{"compound": "Pa₂TeO₈", "space_group": "C2/m", "method": "r2SCAN with spin–orbit coupling", "energy separation of the spin-split valence bands [meV]": 0.00, "linear-in-k valence-band spin-splitting parameter [eV Å]": 0.00, "magnitude of the conduction-band spin splitting [meV]": 0.00, "conduction band spin splitting parameter αc [eV Å]": 0.00}